Calculated properties

crystal & theory & remark & result \\
\hline
YGa on AlP(110) & r2SCAN with HSE06 band edges & this method failed its lab check & barrier height ΦBn 0.45 eV; barrier height ΦBp 1.80 eV \\
cubic SrZrO₃(100) on orthorhombic Sr₃Sn₂O₇(100) & r2SCAN+rVV10 with HSE06 band edges & - & Ev(SrZrO₃) - Ev(Sr₃Sn₂O₇) 0.54 eV; Ec(SrZrO₃) - Ec(Sr₃Sn₂O₇) 1.26 eV \\
cubic LaNi₂(100)/HfO₂(100) [Pca2₁] Schottky contact & r2SCAN+rVV10 with HSE06 band edges & this method failed a lab check: a barrier's change between two metals on one substrate & barrier height ΦBn 1.28 eV; barrier height ΦBp 4.76 eV \\
a-Ta₂Ti₂O₉ in contact with GaN & dielectric-dependent PBE0 & a learned potential made the glass & theoretical insulator band gap 5.152 eV \\
Al on BP(001) & r2SCAN with HSE06 band edges & this method failed a lab check: a barrier's change between two contacts on one III–V crystal; this method failed a lab check: a barrier's change between two nitrides or other such compounds on Si or Ge & barrier height ΦBn 0.85 eV; barrier height ΦBp 1.09 eV \\
W₅Si₃ contact to GaAs(110) & DFT (r2SCAN) & - & interface energy 1.65 J m⁻² \\
Cd contact to diamond(111) & r2SCAN with HSE06 band edges & this method failed its lab check & barrier height ΦBn 3.94 eV; barrier height ΦBp 1.36 eV \\
TaN(101̄0) [P6̄2m]/hexagonal Ba₄Ta₂O₉(0001) interface & r2SCAN+rVV10 & this method failed a lab check: work of separation & work of separation W_sep 2.08 J m⁻² \\
tetragonal TaP(101)/triclinic In₄Sn₃O₁₂(011̄) interface & r2SCAN+rVV10 & - & shortest film–substrate distance 2.00 angstrom; interface dipole 0.11 eV \\
GaAs0.625Sb0.375/AlAs0.5625Sb0.4375 on GaAs0.625Sb0.375(001) & HSE06+SOC & - & Ec(AlAs₀.₅₆₂₅Sb₀.₄₃₇₅) - Ec(GaAs₀.₆₂₅Sb₀.₃₇₅) 0.330 eV; Ev(GaAs₀.₆₂₅Sb₀.₃₇₅) - Ev(AlAs₀.₅₆₂₅Sb₀.₄₃₇₅) 0.409 eV; theoretical band gap Eg of GaAs₀.₆₂₅Sb₀.₃₇₅ 0.766 eV; theoretical band gap Eg of AlAs₀.₅₆₂₅Sb₀.₄₃₇₅ 1.505 eV \\
Ti₃Pt₅ contact to 4H-SiC(0001̄) & r2SCAN with HSE06 band edges & this method failed its lab check & barrier height ΦBn 1.56 eV; barrier height ΦBp 1.58 eV \\
In0.75Ga0.25As/AlAs0.625Sb0.375 on InP(110) & HSE06+SOC & - & Ec(AlAs₀.₆₂₅Sb₀.₃₇₅) - Ec(In₀.₇₅Ga₀.₂₅As) 0.926 eV; Ev(In₀.₇₅Ga₀.₂₅As) - Ev(AlAs₀.₆₂₅Sb₀.₃₇₅) 0.170 eV; theoretical band gap Eg of In₀.₇₅Ga₀.₂₅As 0.473 eV; theoretical band gap Eg of AlAs₀.₆₂₅Sb₀.₃₇₅ 1.568 eV \\
TaNi₂ contact to GaN(0001̄) & r2SCAN with HSE06 band edges & this method failed its lab check & barrier height ΦBn 0.95 eV; barrier height ΦBp 2.21 eV \\
ZrPd₃ contact to Si(110) & r2SCAN with HSE06 band edges & this method failed its lab check & barrier height ΦBn 0.53 eV; barrier height ΦBp 0.58 eV \\
P21/m MoTe2(001) on I41/amd GdVO4(100) & r2SCAN+rVV10 with HSE06 band edges & this method failed a lab check: a barrier's change between two metals on one substrate; 4f levels left out & barrier height ΦBn 0.90 eV; barrier height ΦBp 3.56 eV \\
hexagonal Pt₂Ge(101̄0)/tetragonal RuO₂(100) interface & r2SCAN+rVV10 & - & work of separation W_sep 1.63 J m⁻²; shortest film–substrate distance 1.84 angstrom; work function of Pt₂Ge minus that of RuO₂ -0.58 eV \\